Calculated properties

PBEsol on r²SCAN geometries gives the model's 39 Ti atoms bonded to six N in the electrode in a stack of TiN(001)/a-ZrO$_2$/TiN(001) MIM structure with 5.2 added oxygen atoms per nm² (remark: atoms' shifts narrowly missed their lab check; one small model of the interface) a mean initial-state Ti 2p binding-energy shift (relative to the mean line inside the electrode) of 0.08 eV, a lowest initial-state Ti 2p binding-energy shift (relative to the mean line inside the electrode) of -0.05 eV and a highest initial-state Ti 2p binding-energy shift (relative to the mean line inside the electrode) of 0.21 eV. PBEsol on r²SCAN geometries predicts that the model's 2 Ti atoms bonded to three N, two O and one Zr in the electrode in a stack of orthorhombic Hf$_{0.5}$Zr$_{0.5}$O$_2$ sandwiched between two TiN(111) electrodes (remark: atoms' shifts narrowly missed their lab check; one small model of the interface; the stack's own moments are left out) has a mean initial-state Ti 2p binding-energy shift (relative to the mean line inside the electrode) of -0.44 eV, a lowest initial-state Ti 2p binding-energy shift (relative to the mean line inside the electrode) of -0.46 eV and a highest initial-state Ti 2p binding-energy shift (relative to the mean line inside the electrode) of -0.43 eV. PBEsol on r²SCAN geometries gives the model's 24 Ti atoms bonded to five N and one O in the electrode in a stack of metal-insulator-metal stack of monoclinic (010) HfO$_2$ with (001) TiN electrodes and an additional oxygen dose of 3.7 × 10¹⁴ atoms/cm² (remark: atoms' shifts narrowly missed their lab check; one small model of the interface) a mean initial-state Ti 2p binding-energy shift (relative to the mean line inside the electrode) of 0.67 eV, a lowest initial-state Ti 2p binding-energy shift (relative to the mean line inside the electrode) of 0.53 eV and a highest initial-state Ti 2p binding-energy shift (relative to the mean line inside the electrode) of 0.87 eV.